Simulation summary

Formula  Symmetry  Case  Theory  Ionization energy [eV]
trigonal NaLiZnTe2(11-20) slab  P3m1, #156  6.6 Å slab  r2SCAN+SOC  5.10
LiC2HO2  P-1  (010) surface, 9.4 Å film  GGA-PBEsol  6.31
BaHOCl  Pnma  (010) surface, 11.9 Å film  GGA-PBEsol  5.59
tetragonal Ag3SiTe4(100) slab  I-42m, #121  12.3 Å slab  r²SCAN  4.78
monoclinic MgPb4Se5(100) slab  C2/m, #12  12.2 Å slab  GGA-PBEsol  4.38
monoclinic ordered InCl0.6I0.4(010) slab  C2/m, #12  4.8 Å slab  EV93  4.84
SrAg2Te2  P-3m1  (11-20) surface, 11.6 Å film  r²SCAN  4.53
monoclinic LaAl3O6(001) slab  C2/c, #15  8.2 Å slab  HSE  6.95
Ga5P3As2  Imm2  (100) surface, 7.8 Å film  mTASK  5.39
monoclinic MgHgZnTe3(010) slab  Cm, #8  6.7 Å slab  r2SCAN+D4  5.47
Cd4ZnSe2Te3  Imm2  (010) surface, 4.4 Å film  BEEF-vdW  5.60
monoclinic PbSnSSe(010) slab  P2_1/m, #11  8.4 Å slab  TPSS  4.69
Th2S2SeH2  -  sheet  GGA-PBEsol  7.13
trigonal indium(I) sulfide(10-10) slab  P31m, #157  22.8 Å slab  r²SCAN  3.61
rhombohedral B5SbAs4(11-20) slab  R3m, #160  3.4 Å slab  r²SCAN  5.49
cubic Cs2TlRuF6(110) slab  Fm-3m, #225  9.8 Å slab  r2SCAN+D3(BJ)-ATM  3.98